Calculated properties

Q: What does rev-vdW-DF2 give for C2H5 adsorbed on Ir(111) precovered with 2.9 CH2CHCH2 per nm² (1.03 nm² cell)?
A: The closest C(ads)–Ir(surf) contact is 2.13 Å, the longest carbon-hydrogen bond length in the adsorbate is 1.11 Å and the C–C bond distance in the adsorbate is 1.52 Å.

Q: What does r2SCAN on PBEsol geometries give for Ti48Si12N40 in the amorphous state (structure obtained by quenching the liquid) (remark: a learned potential made the glass)?
A: The total DOS per atom at the Fermi energy is 0.42 states/(eV atom).

Q: What does DFT (PBEsol) give for an ordered alloy with Pb on 1 of 16 Mo sites in Mo (Im-3m) (neutral Mo15Pb cell of symmetry Pm-3m, in tension along [100], other stresses relaxed)?
A: The tensile Cauchy stress σ at a strain of 1% is 2.95 GPa, the tensile Cauchy stress σ at a strain of 2.5% is 7.04 GPa, the tensile Cauchy stress σ at a strain of 5% is 13.0 GPa, the tensile Cauchy stress σ at a strain of 7.5% is 17.5 GPa, the tensile Cauchy stress σ at a strain of 10% is 20.2 GPa and the tensile Cauchy stress σ at a strain of 12.5% is 20.8 GPa.

Q: What does DFT (r2SCAN) give for N_O in hafnium zirconate (Pc) (1Hf+2Zr-coordinated O site (mean 2.11 Å), net spin polarization 0 μB in the +3 charge state and 1 μB in the +2 charge state, +2 state taken in its metastable configuration) (remark: it has rearranged away from the named sites; the carrier changes its orbital on the way; one vibration describes it poorly; the host also self-traps holes; such barriers missed their lab check, and real ones can be far lower)?
A: The ΔE_b for hole capture, q = +2 (classical, from potential energy curves along the configuration coordinate) is 0.43 eV.

Q: What does LAK on r2SCAN geometries give for crystalline InGaZnO4 (R3m) containing 4.9×10²⁰ cm⁻³ of substitutional Ge on 4% of the Zn positions (crystal with separate Ga and Zn layers, neutral dopants in a periodic supercell, undoped r2SCAN lattice parameters, without SOC) (remark: the same calculation in HSE06 missed its lab check)?
A: The rigid-band optical mass m*_opt along c of the undoped crystal at matched electron density is 0.426 m₀ and the basal-plane (⊥ c) electron conductivity mass of the pristine host under equivalent rigid-band n-type doping is 0.412 m₀.

Q: What does ωB97M-V/SMD//B3LYP-D4 give for the intermediate in the aqueous cleavage of the Si-Si bond of Si(OH)3-SiH3 (a cluster model of silicon) by water (helped by H3PO4) (3 further explicit waters, etchant at 1 mol/L, associative path; at this point: adduct)?
A: The partial charge on the leaving silicon from intrinsic atomic orbital analysis is 0.20 e.

Q: What does r2SCAN with a full core hole give for an O atom (of a hydroxyl; neighbours Ga at 1.94 Å (which has 4 O), Zn at 2.08 Å (4 O), Zn at 2.11 Å (4 O); H at 0.986 Å; 0.99 Å from the defect) at interstitial H (charge +1; as a hydroxyl; nearest metals Zn at 2.5 Å, Ga at 2.5 Å, Zn at 2.5 Å, Ga at 2.7 Å and Zn at 3.0 Å) in InGaZnO4 (amorphous, low density, 5.53 g/cm³) (spectral broadening 1 eV, measured ZnO peak used as the energy calibration standard) (remark: such values missed their lab check; a learned potential made the glass)?
A: The X-ray absorption onset E_onset at the O K edge (0.25 Mb criterion) is 534.52 eV, the center of mass of the O K-edge XAS spectrum between 528 and 548 eV is 539.33 eV and the O K-edge absorption peak energy (single peak) is 537.4 eV.

Q: What does HISS + one-dimensional multiphonon theory with HSE06 coupling give for C_O in hafnium(IV) oxide (Pca2_1) (O sublattice position coordinated by 4 Hf atoms, mean separation 2.18 Å, total spin magnetization 0 μB (charge state +6), 1 μB (charge state +5), metastable state of the +5 defect) (remark: it has rearranged away from the named sites; one charge is never the lowest (negative U); an unsure charge correction; a lower structure may be missing; from an extrapolated curve; other routes probably dominate; such values missed their lab check badly, and real capture can be far faster)?
A: The direct multiphonon-emission cross section for conduction-band electron capture at room temperature, q = +6 is 9.7e-16 cm².

Q: What does r2SCAN on r2SCAN+rVV10 geometries give for a surface Cu atom (bonded to 9 Cu, and to W of the adsorbate; 0.2 Å below the adsorbate-free surface's top heavy atom) beside intact adsorbed WCl5 on bare Cu(111) (coverage 1.14 per nm²) (remark: may be in another magnetic state)?
A: The ground-state QTAIM charge of Cu is -0.14 e and the QTAIM charge of Cu in the presence of the core hole, including the hole's charge is 0.37 e.

Q: What does PBEsol on HSE06 geometries give for the Hf_In–Zn_In complex in bixbyite diindium trioxide (charge +1, spin 1/2, on the In site with 6 O at a mean 2.19 Å and the In site with 6 O at a mean 2.19 Å, about C1 symmetry, nucleus: In with 6 O at 2.16 to 2.24 Å, 2.24 Å from the atom with the most spin) (remark: a lower, rearranged state exists; the isotropic part lacks core polarization)?
A: The isotropic hyperfine coupling constant a_iso for ¹¹⁵In is -64.0 MHz and the b(¹¹⁵In) (A∥ = a + 2b) is 0.44 MHz.

Task: estimate the B3LYP-D4/C-PCM result for Si-O bond breaking by aqueous NH4⁺ HF2⁻ etchant in the Si(CH3)2(OH)-OSiH3 cluster model of low-k carbon-doped oxide (associative mechanism, 3 additional explicit waters, preformed etchant complex at 1 mol/L) (remark: this method missed its lab check).
Answer: increase in Gibbs energy at 25 °C across the pair of points setting the barrier in ωB97M-V 80.5 kJ/mol

Task: estimate the binary-encounter-Bethe (BEB) theory on Hartree-Fock orbitals with an ωB97M-V threshold result for gaseous GaMe2(dmae) (name: (2-dimethylaminoethoxo)dimethylgallium) (remark: this method missed its lab check).
Answer: maximum total electron-impact ionization cross section 22.3 Å²

Q: What does r2SCAN+rVV10 give for the reaction B-N + HBr → B-Br + H-N of one molecule with one B-N bond in amorphous SiBCN containing 8 atomic percent hydrogen (modeled as Si28B24N54C8H10) (at one 1.47 Å bond picked for a low product, with the attacked B bonded to 3 N, and the leaving N to 3 B at angles of 96° and 118° to the bond, with the molecule beside it, before it reacts) (remark: the glass is a bond-switching model)?
A: The B···N separation of the attacked centre and the leaving atom is 1.47 Å, the B–Br_mol distance at the attacked B is 3.98 Å, the distance of the transferred hydrogen atom from the molecule's bromine atom is 1.44 Å and the internuclear distance r from the migrating H to the leaving-group N is 3.89 Å.

Task: estimate the DD-RSH-CAM result for Pb_Y in trigonal yttrium oxide fluoride (remark: spin-orbit coupling matters here, and is left out; the host's gap may be too wide; this method missed its lab check).
Answer: E(1−/1+) - E_VBM 3.58 eV and E_CBM - E(1−/1+) 4.95 eV

Task: estimate the r2SCAN+rVV10 result for a cluster of 6 W atoms on the clean rutile TiO2(110) surface (best structure from the search, no reaction with the substrate) (remark: this method missed its lab check; rests on an intact structure that is metastable against reacting with the surface; the program warned about an electronic state; depends on the slab's thickness).
Answer: detachment energy of one atom to an isolated adatom 2.19 eV

Q: What does HISS give for near-interface Al_Hf in an a-HfO2/a-SiO2 stack (0.2 Å into the amorphous HfO2 from interface 2, at a site bonded to 7 O, Fermi level at the VBM of amorphous HfO2, against fcc Al and hcp Hf) (remark: one site in one model; not converged with the cell's size; a hybrid's energy for a metal is a doubtful reference; not checked against measurements)?
A: The defect formation energy in charge state 0 is 4.56 eV and the defect formation energy in charge state -1 is 5.73 eV.